Computed values

We ran ωB97M(2)//PBE0-D3(BJ) on the gas-phase reaction Nb(OEt)5 + H2O → Nb(OH)(OEt)4 + EtOH (remark: not checked against measurements) and found that its reaction enthalpy at 298 K is 11.7 kJ/mol.
When the gas-phase reaction Rh(thd)(CO)2 + NH3 → Rh(NH2)(CO)2 + Hthd (thd: 2,2,6,6-tetramethyl-3,5-heptanedionato) is calculated with ωB97M(2)//PBE0-D3(BJ) (remark: not checked against measurements), the reaction enthalpy at 298 K is 164.8 kJ/mol.
We ran ωB97M-V//PBE0-D3(BJ) on the gas-phase reaction IrH(CO)4 → Ir(CO)4 + H (remark: not checked against measurements) and found that its reaction enthalpy at 298 K is 313.1 kJ/mol.
When the gas-phase oxidative addition Rh(acac)(CO) + SiH2Cl2 → Rh(SiH2Cl)(acac)Cl(CO) (acac: acetylacetonate) is calculated with r²SCAN-D4//ωB97X-D3(BJ) (remark: the same calculation in ωB97M-V missed its lab check on transition metals' reaction enthalpies), the reaction enthalpy at 298 K is -138.0 kJ/mol.
When the gas-phase reaction Mo(NEtMe)4 → MoH(NEtMe)3 + MeN=CHMe is calculated with ωB97M(2)//PBE0-D3(BJ) (remark: not checked against measurements; a ground state's spin is unsure), the reaction enthalpy at 298 K is 172.6 kJ/mol.
When the gas-phase reaction NbH(OEt)4 → Nb(OEt)3 + EtOH is calculated with r²SCAN-D4//PBE0-D3(BJ) (remark: not checked against measurements), the reaction enthalpy at 298 K is 248.4 kJ/mol.
When the gas-phase reaction Zr(NMe2)3(O2CH) → ZrH(NMe2)3 + CO2 is calculated with ωB97M-V//PBE0-D3(BJ) (remark: not checked against measurements), the reaction enthalpy at 298 K is 183.7 kJ/mol, the Gibbs energy of reaction at 298 K and 1 bar is 142 kJ/mol, the Gibbs energy of reaction at 500 K and 1 bar is 111 kJ/mol and the Gibbs energy of reaction at 700 K and 1 bar is 81 kJ/mol.
We ran ωB97M-V//PBE0-D3(BJ) on the gas-phase reaction Ta((CH3)3CN)(N(CH3)2)3 → TaH((CH3)3CN)(N(CH3)2)2 + CH3NCH2 (remark: not checked against measurements) and found that its reaction enthalpy at 298 K is 182.6 kJ/mol.
We ran CCSD(T)//PBE0-D3(BJ) on the gas-phase reaction Al(CH3CH(CH2)CH3)2(Me-amd) → Al(CH3CH(CH2)CH3)(Me-amd) + CH3CH(CH2)CH3 (Me-amd: N,N'-dimethylacetamidinate) (remark: not checked against measurements) and found that its reaction enthalpy at 298 K is 340.0 kJ/mol.
When the GeH3 + HCl abstraction channel of the gas-phase Cl + GeH4 reaction is calculated with CCSD(T)//ωB97X-D3(BJ), the reaction enthalpy at 298 K is -67.2 kJ/mol.
When In(CH3)3 + AlCl3 → In(CH3)2Cl + Al(CH3)Cl2 (gas-phase ligand exchange) is calculated with PW6B95-D3(BJ)//ωB97X-D3(BJ) (remark: not checked against measurements), the reaction enthalpy at 298 K is -28.4 kJ/mol.
When the gas-phase reaction Sn(iPr)(NMe2)3 + H2O → Sn(NMe2)3(OH) + C3H8 is calculated with CCSD(T)//PBE0-D3(BJ) (remark: not checked against measurements), the reaction enthalpy at 298 K is -42.3 kJ/mol.
When the gas-phase reaction MoOF4 + Si(NH2)4 → Mo(NHSi(NH2)3)(OH)F4 (second reactant: a molecular model of an amino group; surface modeled: silicon nitride) is calculated with PBE0-D3(BJ)//ωB97X-D3(BJ) (ωB97X-V for some structures) (remark: not checked against measurements; a species has a lower, rearranged form), the reaction enthalpy at 298 K is 24.9 kJ/mol.
We ran CCSD(T)//ωB97X-D3(BJ) on the gas-phase oxidative addition IrCl3 + H2 → IrH2Cl3 (remark: the same calculation in ωB97M-V missed its lab check on transition metals' reaction enthalpies; a species has a lower, rearranged form; strong spin-orbit coupling is left out) and found that its reaction enthalpy at 298 K is -66.3 kJ/mol.
We ran PBE0-D3(BJ)//ωB97X-D3(BJ) on the gas-phase reaction Ru(EtCp)(dmpd) + Si(OH)4 → Ru(OSi(OH)3)(dmpd) + EtCpH (second reactant: a molecular model of a silanol, in a model with no Si-H; surface modeled: silica; EtCpH: 1-ethylcyclopentadiene, dmpd: 2,4-dimethylpentadienyl) (remark: not checked against measurements; the new group bends back onto the metal, which a surface may not allow) and found that its reaction enthalpy at 298 K is 191.9 kJ/mol.
When the gas-phase reaction Ir(thd)(CO)2 + NH3 → Ir(NH2)(CO)2 + Hthd (thd: 2,2,6,6-tetramethyl-3,5-heptanedionato) is calculated with ωB97M(2)//PBE0-D3(BJ) (remark: not checked against measurements), the reaction enthalpy at 298 K is 146.6 kJ/mol.
We ran PBE0-D3(BJ)//ωB97X-D3(BJ) on the gas-phase addition reaction of MoO2Br2 with HCl giving MoO(OH)Br2Cl (remark: not checked against measurements) and found that its reaction enthalpy at 298 K is 1.8 kJ/mol.
We ran r²SCAN+rVV10//PBE0-D3(BJ) on the gas-phase reaction PtF2 → PtF + F (remark: not checked against measurements; spin-orbit coupling is treated only roughly) and found that its reaction enthalpy at 298 K is 484.1 kJ/mol.
We ran PBE0-D3(BJ) on the gas-phase reaction InMe2Cl + H2O → InMeCl(OH) + CH4 (remark: not checked against measurements) and found that its reaction enthalpy at 298 K is -46.4 kJ/mol and its reaction entropy at 298 K and 1 bar is -12 J/(mol K).
When the gas-phase reaction SiMe2(OMe)2 + HF → SiMe2F(OMe) + MeOH is calculated with CCSD(T)//PBE0-D3(BJ) (remark: not checked against measurements), the reaction enthalpy at 298 K is -40.3 kJ/mol.
When the gas-phase reaction AlMe2(NMe2) → AlHMe2 + MeN=CH2 is calculated with ωB97M-V//PBE0-D3(BJ) (remark: not checked against measurements), the reaction enthalpy at 298 K is 188.7 kJ/mol, the Gibbs energy of reaction at 298 K and 1 bar is 137 kJ/mol, the Gibbs energy of reaction at 500 K and 1 bar is 102 kJ/mol and the Gibbs energy of reaction at 700 K and 1 bar is 67 kJ/mol.
When the gas-phase reaction Ir(Me-amd)(CO)2 → Ir(Me-amd)(CO) + CO (Me-amd: N,N'-dimethylacetamidinate) is calculated with r²SCAN-D4//PBE0-D3(BJ) (remark: not checked against measurements), the reaction enthalpy at 298 K is 302.3 kJ/mol.
When the gas-phase reaction SiI2(CH3)2 → C2H6 + SiI2 is calculated with r²SCAN-D4//PBE0-D3(BJ) (remark: not checked against measurements), the reaction enthalpy at 298 K is 207.2 kJ/mol.
When the gas-phase reaction CH3CH2NHCH3 → CH3CH2NH + CH3 is calculated with r²SCAN+rVV10//PBE0-D3(BJ) (remark: not checked against measurements), the reaction enthalpy at 298 K is 305.5 kJ/mol.